orthorhombic NaLiAl2S4 in No. 20 by PBEsol -> bulk modulus K 35 GPa
trigonal Si3SnC2 in No. 150 by PBEsol -> formation energy per atom 0.28 eV/atom